formula; symmetry; theory; γ_surf [J m-2]
SrZrB2O6(10-14) surface; R-3; r²SCAN; 0.86